First-principles data

Bi₃B₅O₁₂ [Pnma, orthorhombic] by r2SCAN -> minimum energy spacing between the highest and second-highest valence bands near the band edge 0.00 eV, smallest principal effective mass of holes 2.25 m_e, maximum eigenvalue of the hole effective-mass tensor 5.14 m_e, absolute VBM offset between spin channels 0.00 eV, energy separation between the highest and second-highest valence bands at the VBM k-point 0.12 eV
SbS [C2/m], start: HSE06 by G₀W₀@HSE06 with spin-orbit coupling -> G₀W₀ margin of the topological class 0.07 eV, signed inversion gap at the G0W0 level (negative when bands are inverted) -0.98 eV